Computed values

When a tantalum-for-silicon substitution in 4H-silicon carbide (4H polytype, charge 0, spin 1/2, on the quasi-cubic site of Si, about C1 symmetry, nucleus: Si with 4 C at 1.87 to 1.91 Å, 2.99 Å from the atom with the most spin) is calculated with r2SCAN on HSE06 geometries (remark: not fully relaxed), the atomic spin population (Voronoi partitioning) is 0.017 electrons.

We ran rev-vdW-DF2 on an ordered monolayer of the carboxylic acid C5H10O2 (R-COOH → RCOO* + ½ H2, R = butyl) on bare WC(0001), ending in W (3.9 molecules per nm², 2 per cell) (remark: this kind of calculation missed its lab check; such tilts were far too large; a carboxylate has bent over, and binds through its carbon too) and found that its mean chain tilt from the substrate normal is 56 °.

When He trapped at a vacancy of Si in Ni2Si (space group Pnma) (He next to 10 Ni) is calculated with RPBE on rescaled r2SCAN geometries (remark: not checked against measurements), the binding energy E$_b$ between the vacancy and the He interstitial (zero-point vibrations omitted, positive if binding is favourable) is 2.47 eV and the energy released when the vacancy captures an interstitial He atom (positive if exothermic, with r²SCAN zero-point correction) is 2.52 eV.

When monolayer TaOFCl in the NbOI$_2$ structure with alternating Cl and F bridges and metal–metal dimers across the Cl bridges (relaxed from a polar start) is calculated with PBEsol (remark: the same calculation in r2SCAN+rVV10 missed its lab check; it has no polar well), the polar metal displacement d$_M$ along the metal–oxygen chain is 0.000 Å.

We ran r2SCAN ΔSCF on a niobium-for-titanium substitution in tetragonal strontium titanate (charge +1, atom: Sr with 12 O at 2.65 to 2.88 Å, 3.4 Å from the defect) (remark: such values missed their lab check, which had only other elements) and found that its Sr 3d core-electron binding energy shift (ΔCEBE) relative to the pristine lattice is 0.05 eV, its initial-state contribution to the Sr 3d core-level shift relative to the perfect crystal is 0.04 eV and its final-state term of the Sr 3d CLS (referenced to the defect-free bulk) is 0.01 eV.

When an O vacancy with added NH near the interface of amorphous HfO2 on amorphous In2O3 (0.6 Å into the amorphous In2O3 from interface 1) is calculated with TASK (remark: one site in one model; shallow levels aren't counted; the passivant doesn't stay bonded at the defect; includes a wider rearrangement of the stack; a more oxidized form may be more stable), the most stable defect charge state with the Fermi energy at the amorphous In$_2$O$_3$ valence-band edge is 6 e.

When the tantalum interstitial in α-alumina (net spin 1 μB at charge +2 and 2 μB at charge +1) is calculated with HSE06 (remark: one charge is never the lowest (negative U); such values missed their lab check), the FWHM at 0 K of the luminescence from electron capture by a centre of charge +2 is 0.75 eV and the 0 K emission peak width (FWHM) for capture of a VBM hole by the +1 charge state is 0.74 eV.

When the reaction H2* + Cl* → HCl* + H* on Si-terminated tetragonal WSi2(112) precovered with 8.0 Cl per nm² (1.24 nm² cell) is calculated with optB88-vdW//rev-vdW-DF2 (remark: the same calculation in rev-vdW-DF2 missed its lab check on clean surfaces' barriers; the layer has a lower arrangement that the search missed; the barrier may be too high, as the path starts above the reactants' lowest state; the surface itself rearranges; may include a further rebuilding of the surface; DFT didn't follow the whole path), the coverage-induced shift of the transition-state energy from its clean-surface value, both relative to the gas phase is 1.14 eV.

We ran HSE06-D3(BJ)//r2SCAN+rVV10 on the etch step (*O)2Si(OH)2 + H2O(g) → (*O)Si(OH)3 + *OH (H2O breaking the Si-O back bond; once the site has reacted with 1 H2O) on amorphous Si$_2$N$_2$O terminated with 1.7 NH$_2$, 3.4 OH and 3.4 NH groups per nm² (at the Si that starts bonded to O at 1.60, O at 1.63, O at 1.63 and O at 1.63 Å, whose 1.60 Å bond breaks, 1.18 nm² cell) (remark: its edge-sharing tetrahedra may be unusually reactive; one patch of a glass that a learned potential made; one site of one small amorphous model; the surface is metastable, as it has a lower form) and found that its theoretical E$_{gap}$ (thin slab, incl. surface states, products adsorbed) is 5.27 eV.

We ran HSE06-D3(BJ)//r2SCAN+rVV10 on the reaction Cd* + F* + SiBr4(g) → CdBr* + SiFBr3(g) at a top Cd atom (originally bonded to 7 F) on CdF2(111) (1.50 nm² cell) (remark: not checked against measurements) and found that its energy of reaction for ligand uptake is -1.62 eV.

We ran rev-vdW-DF2 on OH adsorbed on Ir(111) precovered with 5.8 CH3C per nm² (1.03 nm² cell) and found that its nearest-neighbour O_ads–Ir_surf distance is 2.03 Å and its r(O–H) within the adsorbate is 0.98 Å.

We ran ωB97M-V/SMD//B3LYP-D4 on the first saddle point along the Si–O bond-breaking path for Si(OH)$_3$-OSi(OSiH$_3$)$_3$ (SiO$_2$ cluster model) + H2O in the aqueous phase (3 further explicit waters, in pure water, associative path; at this point: Si-O forms) and found that its Si–O(leaving group) Wiberg bond index is 0.62, its partial charge on the central Si from IAO population analysis is 1.89 e, its net atomic charge of the leaving O from IAO population analysis is -1.03 e and its Si-O Wiberg bond order (forming bond) is 0.21.

We ran rev-vdW-DF2 on an ordered monolayer of the amine C4H11N (R-NH2 → RNH2*, R = butyl) on adsorbate-free θ-phase TaN(0001) with Ta as the top layer (remark: not checked against measurements; the uncoated surface has a lower, rebuilt form; a small difference, which magnifies errors) and found that its energy change per molecule added on taking the packing density from 3.84 to 4.48 per nm² (negative if energy is released) is -1.3 eV and its energy change per molecule added on taking the packing density from 4.48 to 5.38 per nm² (negative if energy is released) is -0.8 eV.

When the reaction O-Cu(dmap)* + HCOOH → O-Cu(O2CH)* + Hdmap (co-reactant's ligand exchange; following O-H* + Cu(dmap)2 → O-Cu(dmap)* + Hdmap; the grafted Cu is bonded to one O and one OH of the surface; dmap = 1-dimethylamino-2-propoxo) on silanol-terminated SiO$_2$(101) in the α-cristobalite structure, α$_{OH}$ = 4.9 OH/nm² (single silanols only) (1.63 nm² cell) is calculated with HSE06-D3(BJ)//r2SCAN+rVV10 (remark: r2SCAN+rVV10 missed its lab check on barriers; a barrierless path may exist; the reference surface relaxed to a lower form), the barrier height referenced to the adsorbed state is 0.17 eV and the TS energy vs. separated reactants is -0.72 eV.

We ran r2SCAN+rVV10 on ZnS in the flat-layer P6_3/mmc-type hexagonal structure (planarity imposed), 16.7% of cation sites occupied by Cd (stress-free, one quasi-random Zn40Cd8S48 cell) (remark: not checked against measurements) and found that its E − E$_{wz}$ is 318.7 meV per formula unit.

We ran r2SCAN on r2SCAN+rVV10 geometries on reacted H2O2 (split into 2 × OH (on Ta)) on pristine tantalum (110) substrate (coverage 0.81 per nm²) (remark: other products may be lower) and found that its work function with the adsorbate present is 4.14 eV.

When Sc impurity in tungsten (W) (space group Im$\bar{3}$m) is calculated with PBEsol on r2SCAN geometries (remark: the same calculation in r2SCAN missed its lab check on differences between solutes), the equilibrium activation enthalpy of vacancy-assisted diffusion, with its most stable site as the zero of energy is 5.15 eV.

When the second transition state in the aqueous cleavage of the Si-O bond of Si(OH)F2-OSiH3 (a cluster model of SiO2) by water (2 further explicit waters, in pure water, associative path; at this point: H transfer) is calculated with B3LYP-D4/C-PCM, the length of the Si–O bond to the leaving group is 1.818 Å and the imaginary frequency (absolute value) is 528 cm-1.

When the decomposition of surface-bound MoF$_5$ to surface-bound MoF$_4$ and F on Si-terminated Mo$_3$Si(110) bearing an F precoverage of 14.8 per nm² (1.35 nm² cell) is calculated with r2SCAN+rVV10//rev-vdW-DF2 (remark: the same calculation in rev-vdW-DF2 missed its lab check on clean surfaces' barriers; the surface itself rearranges; an adsorbed state may be short-lived; the layer has a lower arrangement that the search missed; the layer rearranges into a higher form than its reference, and a lower one may exist; may include a further rebuilding of the surface; only an estimate, as no saddle converged), the E$_{TS}$ − E$_{IS}$, with the adsorbed reactant as initial state is 1.41 eV.

When the reaction AlH3(N(CH3)3)* → AlH3* + N(CH3)3* on Al-terminated Al3Ta(110) precovered with 7.2 Cl per nm² (1.4 nm² cell) is calculated with RPBE//rev-vdW-DF2 (remark: the surface itself rearranges; an adsorbed state may be short-lived; the layer has a lower arrangement that the search missed; may include a further rebuilding of the surface; further bonds break past the saddle), the E$_{TS}$ − E$_{IS}$, with the adsorbed reactant as initial state is 0.81 eV.

We ran LAK on r2SCAN geometries on ZnTe (F-43m) at a substitutional Al doping level of 2.8×10²⁰ cm⁻³ (Zn-site dopant fraction x = 1.56%) (periodic array of neutral dopants, at the undoped r2SCAN+rVV10 lattice, no spin-orbit coupling) (remark: the same calculation in HSE06 missed its lab check) and found that its ΔE$_{BM}$ (pristine host, rigid-band model, equal electron density) is 0.435 eV, its rigid-band electron optical effective mass of the undoped host at equal carrier density is 0.234 mₑ and its rigid-band unscreened plasma energy of the pristine host at equal electron density is 1.28 eV.

We ran HSE06 ΔSCF on r2SCAN+rVV10 geometries on a C atom (bonded to 2 H and C, and to O of the surface) of intact adsorbed C2H4 on clean m-HfO$_2$(001) (coverage 0.95 per nm²) (remark: its lab check passed, but had no case like this; the surface is metastable, as it has a lower form; a bond of the surface opens) and found that its binding energy E$_b$ of the carbon 1s level with respect to the vacuum level of the surface without adsorbates (calibrated to one measured line) is 291.51 eV.

We ran HSE06 on a P vacancy near the Al$_2$O$_3$/In-terminated InP(001) interface (1.9 Å into the InP from interface 2, the lower cation-terminated (001) face of InP against Al2O3, at a site bonded to 4 In) (remark: one site in one model; includes a wider rearrangement of the stack; this method missed its lab check) and found that its effective correlation energy U_eff at charge state -1 is -0.10 eV.

When O trapped at a vacancy of B in HfB2 (space group P6/mmm) (O next to 1 B, including the vacancy's formation, O taken from O2 gas, removed B referred to the pure element) is calculated with PBEsol on rescaled r2SCAN geometries (remark: not checked against measurements), the solution energy without ZPE correction is 1.86 eV and the dissolution energy with r2SCAN zero-point correction is 1.90 eV.